DFT results

intermetallic TiIrCoIn (space group F-43m) by OFR2 => magnetization M 0.25 μB per atom
intermetallic VNi₂ (space group Cmcm) by LDA => magnetization M 0.05 μB per atom